DFT results

* bromargyrite (AgBr), (001) surface, 14.2 Å thick layer: LDA (remark: doubtful: it includes the strain energy of another functional's geometry) γ_surf 0.3 J/m^2
* Ba3PbCa4Te8 in I4/mmm: r2SCAN hole effective mass m_h* harmonically averaged over directions 0.450 m_e, energy relative to the composition-weighted average of BaCaTe2 and PbCaTe2 in their P4/mmm forms 6.653 meV per atom
* Ga4NiCa in #51, Pt replacing Ni, sublattice concentration 1/4: r²SCAN+SOC DOS within ~0.4 eV of E_F 0.285 states/eV per atom
* Ir4Sc5Mg in #123, (101) surface, 12.3 Å thick layer: HSEsol DOS within ~0.2 eV of E_F 0.368 states/eV per atom
* AuAl in Cmcm, In substituting for Al, 1 in 12: vdW-DF-C09 (remark: doubtful) DOS within ~0.4 eV of E_F 0.258 states/eV per atom
* Sn3ZnPt4Ca2 in #115: PBEsol DOS within ~0.4 eV of E_F 0.512 states/eV per atom
* CrWV3 in #12, (001) surface, 5.8 Å thick layer: HSE06 (remark: doubtful: it includes the strain energy of another functional's geometry) γ_surf 3.2 J/m^2
* Rb2KRhF6 in Fm-3m, (110) surface, 6.3 Å film: HSE06 mean nearest-neighbor separation 2.190 angstrom, extent of the slab's atomic coordinates along the surface normal 5.165 angstrom, shortest interatomic distance d_min 1.951 angstrom
* Pt2GeSn in Pmmn: PBEsol computed electronic band gap 0.0 eV
* YRh2Sn in P63/mmc, (10-10) surface, 11.5 Å film: PBEsol WF 4.0 eV
* In4MnMgS8 in #160: PBEsol (remark: not the ground state) DOS within ~0.4 eV of E_F 0.119 states/eV per atom, spin polarization around the Fermi energy 72.04 %, maximum site-projected spin moment 4.234 Bohr magnetons
* Hg2Cd5S6Se in #44, Mn replacing Cd (site 3 of 5), sublattice concentration 1/10: r2SCAN unit-cell parameter a 4.180 angstrom, lattice parameter b 4.182 angstrom, unit-cell parameter c 41.27 angstrom, average distance from the impurity site to the 4 nearest atoms 2.430 angstrom, relative change in volume per atom -1.056 %
* SiSSe in #14, sheet, 1-layer: HSE06+D3 cleavage energy 0.2 J/m^2
* Zn5MgS4Se2 in #156, I replacing Se (next to 3 Mg and 1 Zn), sublattice concentration 1/6: r2SCAN computed width of the largest electronic gap close to E_F 1.866 eV, computed energy separation between the highest filled and lowest empty states 0.000 eV
* Hf2ScRu4In in P2/m: r2SCAN average nearest-neighbor distance around Hf (CN = 8) 2.766 angstrom, average nearest-neighbor distance around Sc (CN = 8) 2.788 angstrom
* Au3Ca3PSb2 in #189: r²SCAN+rVV10 (remark: doubtful: it includes the strain energy of another functional's geometry) formation enthalpy -0.8 eV per atom
* ordered Cd0.625Hg0.375Te in #8, Zn replacing Hg (site 1 of 3), sublattice concentration 1/6: r2SCAN unit-cell parameter a 30.27 angstrom, lattice parameter b 4.622 angstrom, unit-cell parameter c 8.006 angstrom, average distance from the impurity site to the 4 nearest atoms 2.686 angstrom, relative change in volume per atom -1.348 %
* Sn2MgAs2 in #166, (11-20) surface, 4.0 Å thick layer: SG4 ionization potential 4.3 eV
* ordered AlP0.8Sb0.2 in #82: PBEsol mean atomic volume 22 Å³/atom
* Pt6Cr2B, (111) film, thickness ≈ 14 Å, indices referred to the ordered cell, Mo substituted for the outermost Cr: r2SCAN net magnetization 0.7 μ_B/atom
* Cu2MgGeSe4 in #121, (100) surface, 5.7 Å thick layer: BEEF-vdW (remark: doubtful: it includes the strain energy of another functional's geometry) γ_surf 0.4 J/m^2
* HgSe, sheet: r2SCAN unit-cell parameter a 4.197 angstrom, lattice parameter b 6.057 angstrom, thickness between the outermost atoms 2.823 angstrom
* Al3Ga3PAs5 in #1: r2SCAN computed width of the largest electronic gap close to E_F 1.629 eV, computed energy separation between the highest filled and lowest empty states 1.629 eV
* BSF in #11, Se replacing S, sublattice concentration 1/16: r²SCAN+D3(BJ) computed width of the largest electronic gap close to E_F 3.131 eV, computed energy separation between the highest filled and lowest empty states 3.131 eV